Simulation summary

We ran r2SCAN+U on NaFe(SO4)2 in C2/m, no. 12 and found that its field gradient Vzz (S) is -3.12 ×10²¹ V/m², its field gradient's asymmetry (S) is 0.23, its quadrupole coupling size (S) is 5.24 MHz and its highest NQR line (S) is 2.64 MHz.
When CoTaTe2 in P3m1, no. 156 is calculated with r2SCAN+rVV10, the field gradient Vzz (Co) is -0.65 ×10²¹ V/m², the field gradient's asymmetry (Co) is 0.00, the quadrupole coupling size (Co) is 6.58 MHz, the highest NQR line (Co) is 1.41 MHz, the field gradient Vzz (Ta) is 10.5 ×10²¹ V/m² and the field gradient's asymmetry (Ta) is 0.00.
When Y8GeTe3S3 in R-3m, no. 166 is calculated with r2SCAN+rVV10, the field gradient Vzz (Ge) is 0.57 ×10²¹ V/m², the field gradient's asymmetry (Ge) is 0.00, the quadrupole coupling size (Ge) is 2.70 MHz, the highest NQR line (Ge) is 0.451 MHz, the field gradient Vzz (Te) is -6.75 ×10²¹ V/m² and the field gradient's asymmetry (Te) is 0.61.
When Hf3Pt4Zn2 in C2/m, no. 12 is calculated with r2SCAN, the field gradient Vzz (Zn) is -3.07 ×10²¹ V/m², the field gradient's asymmetry (Zn) is 0.14, the quadrupole coupling size (Zn) is 9.05 MHz and the highest NQR line (Zn) is 2.70 MHz.
We ran r2SCAN+rVV10 on RbYbBr3 in Pnma and found that its field gradient Vzz (Rb) is -1.25 ×10²¹ V/m², its field gradient's asymmetry (Rb) is 0.62, its quadrupole coupling size (Rb) is 4.03 MHz, its highest NQR line (Rb) is 2.14 MHz, its field gradient Vzz (Yb) is 1.44 ×10²¹ V/m² and its field gradient's asymmetry (Yb) is 0.80.
When K4CeAc3O8 in R-3m, no. 166 is calculated with r2SCAN+U, the field gradient Vzz (Ac) is 44.6 ×10²¹ V/m² and the field gradient's asymmetry (Ac) is 0.23.
When HfGeS in P4/nmm is calculated with r2SCAN, the field gradient Vzz (Hf) is -9.16 ×10²¹ V/m², the field gradient's asymmetry (Hf) is 0.00, the quadrupole coupling size (Hf) is 746 MHz, the highest NQR line (Hf) is 160 MHz, the field gradient Vzz (Ge) is -13.1 ×10²¹ V/m² and the field gradient's asymmetry (Ge) is 0.00.
We ran r2SCAN on Mg6AuZn in I4/mmm, no. 139 and found that its field gradient Vzz (Zn) is -0.61 ×10²¹ V/m², its field gradient's asymmetry (Zn) is 0.00, its quadrupole coupling size (Zn) is 1.80 MHz and its highest NQR line (Zn) is 0.540 MHz.